When tetragonal TiRh [P4/mmm, tetragonal] (-2% equibiaxial strain in (001)) is calculated with GW (G₀W₀@PBEsol), the DOS within ~0.2 eV of EF is 1.008 states/eV per atom and the Fermi-surface average of vF is 3.924 10⁵ m/s.